Tl$_3$NbO$_4$ (I-42m, #121) was studied in r²SCAN, where its effective mass of electrons equals 0.83 m_e.
Within r²SCAN, Ag3AsS4 (Pmn21) (+2% biaxial strain in the (100) plane, other dimensions held) is found to have an effective mass of electrons of 0.16 m_e.